Calculated properties

Calculations on Mg on the Cu site (site 1 of 2) in Cu₂O₄SnZn (space group Pmm2) (1 out of 8) with r2SCAN+D3(BJ) yield a substitution energy E_sub of -4.28 eV.

With rVV10, we obtain for a neutral Te vacancy (next to 3 Ga) in InGa2TeSe2 (space group P1) (36-atom cell) a calculated widest gap in the density of states around E_F of 0.244 eV and a calculated gap between the highest occupied and lowest unoccupied levels of 0.244 eV.

Calculations on Se substituting for P in PdP3 (space group Im-3) (1 in 24) with r2SCAN+D3(BJ)-ATM+SOC (remark: doubtful: it includes the strain energy of another functional's geometry) yield a substitution energy E_sub of 0.84 eV.

With PBEsol, we obtain for Ba substituting for Sr in SrCa2Zn2 (space group C2/m) (1 in 5) a mean density of states in a window of roughly ±0.4 eV centred on E_F of 0.871 states/eV per atom.

Calculations on Re substituting for Sn in Sr2SnO4 (space group Cmce) (1 in 4) with r2SCAN+rVV10 yield a total spin moment per cell of 3 μB and a highest spin moment of any atom of 1.658 μB.

Calculations on the (100) surface of MgCd4Se5 (space group I-4) (14.4 Å film) with HISS (remark: doubtful: it includes the strain energy of another functional's geometry) yield a γ_surf of 0.71 J/m^2.

Calculations on Ba₂Ga₄PdPt₃ (space group C222) with HSE06 yield a mean density of states in a window of roughly ±0.4 eV centred on E_F of 0.429 states/eV per atom.

With r²SCAN, we obtain for Cl substituting for Te (site 1 of 2) in Sc8SiAs3Te4 (space group R-3m) (1 in 8) a mean density of states in a window of roughly ±0.4 eV centred on E_F of 0.433 states/eV per atom.

Calculations on a neutral In vacancy defect in F₅InZn (space group C2/c) (supercell size: 28 atoms) with r2SCAN+D3(BJ) yield a total spin moment per cell of 3 μB and a highest spin moment of any atom of 0.472 μB.

Calculations on a neutral Cu vacancy defect (site 2 of 7) in Cu₁₄GeZn (space group Amm2) (supercell size: 48 atoms, reference: pure elements) with r²SCAN yield an E_f of 1.21 eV.

Calculations on the C₃Hf₄N(110) surface (space group P4/mmm) (4.6 Å thick layer) with PBEsol yield a mean density of states in a window of roughly ±0.2 eV centred on E_F of 0.263 states/eV per atom.

Calculations on Cu₆FePd₅ (space group Immm) with MACE-MPA-0 (machine-learned potential) yield a lowest ω_opt(Γ) (< 0 if imaginary) of 78.26 cm⁻¹.

With vdW-DF-C09, we obtain for the Co₂MnTa(110) surface (space group Fm-3m) (6.2 Å thick layer) a net spin moment of 1.08 Bohr magnetons per atom.

Calculations on V substituting for Nb (site 2 of 2) in Nb2W2S5Te3 (space group P3m1) (1 in 6) with r²SCAN (remark: doubtful) yield a total spin moment per cell of 0.055 μB.

With HSE06, we obtain for a neutral Al vacancy defect (12-fold site) in Al₅RhTi (space group P4/mmm) (supercell size: 28 atoms) a mean density of states in a window of roughly ±0.4 eV centred on E_F of 0.282 states/eV per atom.

Calculations on the Cr₃Rh₄(001) surface (space group C2/m) (11.6 Å thick layer) with HSE12 (remark: doubtful: it includes the strain energy of another functional's geometry) yield a γ_surf of 2.31 J/m^2.

Calculations on Rh substituting for Ta in Ta2Si (space group I4/mcm) (1 in 16) with HSE06 yield a mean density of states in a window of roughly ±0.4 eV centred on E_F of 0.425 states/eV per atom.

Calculations on an atomically thin sheet of AtFPb (space group P4/nmm) (1-layer-thick film) with rev-vdW-DF2 yield an E_vac − E_CBM of 4.40 eV.

Calculations on the BaPtTe(11-20) surface (space group P6₃/mmc) (9.2 Å thick layer) with HSE06 yield a calculated E_g (direct) of 0.300 eV.

Calculations on a sheet of Sr2ZnO2I2 (space group I4/mmm) (1 layer) with rVV10 yield a ΔE_f of -2.15 eV/atom.

Calculations on I substituting for Te (site 1 of 3) in Sr6SeTe5 (space group C2/m) (1 in 15) with HSE06+SOC (remark: doubtful: the cells may be in different spin or electronic states, so their differences needn't come from the stated change) yield a calculated widest gap in the density of states around E_F of 2.046 eV.

With PET-MAD-S 1.6 (machine-learned potential), we obtain for AgAu5Cu10 (space group Immm) a ΔE_f of -0.01 eV/atom.

With PBEsol+SOC, we obtain for the Cu₂Ge₂U(100) surface (space group I4/mmm) (7.9 Å thick layer) a mean density of states in a window of roughly ±0.2 eV centred on E_F of 1.563 states/eV per atom, a highest spin moment of any atom of 2.320 μB and a largest orbital moment magnitude on any atom of 3.240 μB.

With r2SCAN+D3(BJ), we obtain for Se₃Te₃TiZr₂ (space group P3m1) a unit-cell edge length a of 3.807 Å and a unit cell dimension c of 19.35 Å.